DFT results

When Al replacing Hf in the Ti3AlC(001)/m-HfO2(001)/Ti3AlC(001) MIM stack (in m-HfO2, 8.5 Å from the outermost atomic plane of the electrode at interface 2, coordinated by 7 O, 7.5×10¹³ cm⁻²) is calculated with r2SCAN (remark: one site in one model), the defect charge state q at the Fermi level of the electrode is -1 e, the Bader charge transfer from defect to electrode, in electrons gained by the electrode is -0.16, the Bader effective charge of the Al atom (negative = electrons gained) is 2.60 e and the minimum bond length at the Al atom (Al–O bond) is 1.86 angstrom.

We ran HSE06 on F_O in a stack of (010)-oriented m-HfO2 between (001)-oriented TiN electrodes with an O excess of 7.5 nm⁻² (in m-HfO2, 10.0 Å from the outermost atomic plane of the electrode at interface 1, coordinated by 3 Hf, 9.4×10¹³ cm⁻²) (remark: one site in one model) and found that its defect charge state q at the Fermi level of the electrode is 1 e, its Bader charge transfer from defect to electrode, in electrons gained by the electrode is 0.38, its minimum bond length at the F atom (F–Hf bond) is 2.16 angstrom and its Bader effective charge of the F atom (negative = electrons gained) is -0.82 e.

We ran r2SCAN on an O vacancy in a stack of monoclinic ZrO2(010) between TiN(001) electrodes with 5.5 more O per nm² (7.1 Å from the electrode's outer plane at interface 1, in the monoclinic ZrO2, at a site bonded to 4 Zr, 9.2×10¹³ per cm²) (remark: one site in one model; another charge is nearly as low) and found that its defect charge state q at the Fermi level of the electrode is 1 e, its Bader charge transfer from defect to electrode, in electrons gained by the electrode is 0.37 and its shortest cross-vacancy Zr-Zr distance is 3.60 angstrom.

When substitutional La_Hf in a Mo(110)/m-HfO2(010)/Mo(110) stack with 5.6 excess O atoms per nm² (in m-HfO2, 10.6 Å from the outermost atomic plane of the electrode at interface 2, coordinated by 7 O, 9.4×10¹³ cm⁻²) is calculated with HSE06 (remark: one site in one model), the defect charge state q at the Fermi level of the electrode is -1 e, the Bader charge transfer from defect to electrode, in electrons gained by the electrode is -0.40, the minimum bond length at the La atom (La–O bond) is 2.23 angstrom and the Bader effective charge of the La atom (negative = electrons gained) is 2.18 e.

When an O vacancy in a sandwich of monoclinic HfO2(001) between TaC(001) electrodes (in m-HfO2, 9.0 Å from the outermost atomic plane of the electrode at interface 1, coordinated by 3 Hf, 7.5×10¹³ cm⁻²) is calculated with LAK (remark: one site in one model), the defect charge state q at the Fermi level of the electrode is 0.00 e and the Bader charge transfer from defect to electrode, in electrons gained by the electrode is -0.01.

We ran HSE06 on interstitial H in a stack of orthorhombic Hf0.5Zr0.5O2 between TiN(111) electrodes with 5.6 more O per nm² (8.1 Å from the electrode's outer plane at interface 1, in the orthorhombic Hf0.5Zr0.5O2, 6.3×10¹³ per cm²) (remark: one site in one model; run without spin) and found that its defect charge state q at the Fermi level of the electrode is -1 e, its Bader charge transfer from defect to electrode, in electrons gained by the electrode is -0.41, its minimum bond length at the H atom (H–Zr bond) is 2 angstrom and its Bader effective charge of the H atom (negative = electrons gained) is -0.54 e.

When H_O in an amorphous-SiO2 stack between Ru(0001) electrodes carrying 1.1×10¹⁴ additional O per cm² (in a-SiO2, 10.3 Å from the outermost atomic plane of the electrode at interface 1, coordinated by 2 Si, 10.5×10¹³ cm⁻²) is calculated with r2SCAN (remark: one site in one model; another charge is nearly as low), the defect charge state q at the Fermi level of the electrode is 0.00 e, the Bader charge transfer from defect to electrode, in electrons gained by the electrode is 0.00, the Bader effective charge of the H atom (negative = electrons gained) is -0.69 e and the minimum bond length at the H atom (H–Si bond) is 1.45 angstrom.

When V_O in an W(110)/a-SiO2/W(110) stack with 1.8 extra O atoms per nm² (in a-SiO2, 8.0 Å from the outermost atomic plane of the electrode at interface 2, coordinated by 2 Si, 8.8×10¹³ cm⁻²) is calculated with LAK (remark: one site in one model), the defect charge state q at the Fermi level of the electrode is 0.00 e and the Bader charge transfer from defect to electrode, in electrons gained by the electrode is 0.05.

When interstitial H in a stack of monoclinic HfO2(010) between W(110) electrodes with 5.6 more O per nm² (in monoclinic HfO2, 10.4 Å from the outermost electrode plane at interface 1, 9.4×10¹³ cm⁻²) is calculated with r2SCAN (remark: one site in one model; another charge is nearly as low), the defect charge state q at the Fermi level of the electrode is -1 e, the Bader charge transfer from defect to electrode, in electrons gained by the electrode is -0.39, the Bader effective charge of the H atom (negative = electrons gained) is -0.52 e and the minimum bond length at the H atom (H–Hf bond) is 1.97 angstrom.

We ran r2SCAN on Al on the Hf site of an amorphous HfO2 film stacked between Pt(111) electrodes (in a-HfO2, 9.0 Å from the outermost atomic plane of the electrode at interface 2, coordinated by 7 O, 9.9×10¹³ cm⁻²) (remark: one site in one model; the defect moves or rebonds away from this site) and found that its defect charge state q at the Fermi level of the electrode is -1 e, its Bader charge transfer from defect to electrode, in electrons gained by the electrode is -0.39, its Bader effective charge of the Al atom (negative = electrons gained) is 2.58 e and its minimum bond length at the Al atom (Al–O bond) is 1.79 angstrom.

When an O vacancy in a stack of amorphous Al2O3 between Mo(110) electrodes with 6.2 more O per nm² (7.5 Å from the electrode's outer plane at interface 2, in the amorphous Al2O3, at a site bonded to 3 Al, 8.9×10¹³ per cm²) is calculated with r2SCAN (remark: one site in one model), the defect charge state q at the Fermi level of the electrode is 2 e, the Bader charge transfer from defect to electrode, in electrons gained by the electrode is 0.95 and the shortest cross-vacancy Al-Al distance is 3.14 angstrom.

When F on the O site of an amorphous Al2O3 film stacked between Ru(0001) electrodes (in a-Al2O3, 8.2 Å from the outermost atomic plane of the electrode at interface 1, coordinated by 3 Al, 10.5×10¹³ cm⁻²) is calculated with LAK (remark: one site in one model; includes another atom's leaving its site; the charge is unsure), the defect charge state q at the Fermi level of the electrode is 1 e.